According to RPBE on r²SCAN geometries, Y on Ru's site in amorphous Ru80P20 (mean over sites) (remark: the same calculation in r2SCAN missed its lab check; a learned potential made the glass; only 1 site gave a value; sites were chosen for an easy hop of the host's atom) has a ΔQ relative to Ru self-diffusion (ΔE$_m$ − E$_b$, vacancy mechanism, E$_b$ > 0 for attraction) of -0.48 eV.
According to PBEsol on r²SCAN geometries, Nb_Ru in a-Ru$_{80}$P$_{20}$ (mean over sites) (remark: the same calculation in r2SCAN missed its lab check; a learned potential made the glass; sites were chosen for an easy hop of the host's atom) has a ΔQ relative to Ru self-diffusion (ΔE$_m$ − E$_b$, vacancy mechanism, E$_b$ > 0 for attraction) of -0.82 eV.
According to PBEsol on r²SCAN geometries, Zn on Ru's site in amorphous Ru50Ta50 (mean over sites) (remark: the same calculation in r2SCAN missed its lab check; a learned potential made the glass; only 2 sites gave a value; sites were chosen for an easy hop of the host's atom) has a ΔQ relative to Ru self-diffusion (ΔE$_m$ − E$_b$, vacancy mechanism, E$_b$ > 0 for attraction) of -0.05 eV.
According to DFT-r2SCAN, Mo_Ru in a-Ru$_{50}$Ta$_{50}$ (mean over sites) (remark: this method missed its lab check; a learned potential made the glass; only 1 site gave a value; sites were chosen for an easy hop of the host's atom) has a ΔQ relative to Ru self-diffusion (ΔE$_m$ − E$_b$, vacancy mechanism, E$_b$ > 0 for attraction) of -0.24 eV.
According to RPBE on r²SCAN geometries, Li_Ru in a-Ru$_{50}$Ti$_{50}$ (mean over sites) (remark: the same calculation in r2SCAN missed its lab check; a learned potential made the glass; only 2 sites gave a value; sites were chosen for an easy hop of the host's atom) has a ΔQ relative to Ru self-diffusion (ΔE$_m$ − E$_b$, vacancy mechanism, E$_b$ > 0 for attraction) of -0.07 eV.
At the RPBE on r²SCAN geometries level, Ge_Ru in a-Ru$_{37}$Ta$_{37}$N$_{26}$ (mean over sites) (remark: not checked against measurements; a learned potential made the glass; some hops end in hardly any well; some hops differ from the host atom's; only 1 site gave a value; sites were chosen for an easy hop of the host's atom) shows a ΔQ relative to Ru self-diffusion (ΔE$_m$ − E$_b$, vacancy mechanism, E$_b$ > 0 for attraction) of -0.70 eV.
At the RPBE on r²SCAN geometries level, Be_Ru in a-Ru$_{50}$Ta$_{50}$ (mean over sites) (remark: the same calculation in r2SCAN missed its lab check; a learned potential made the glass; only 2 sites gave a value; sites were chosen for an easy hop of the host's atom) shows a ΔQ relative to Ru self-diffusion (ΔE$_m$ − E$_b$, vacancy mechanism, E$_b$ > 0 for attraction) of 0.43 eV.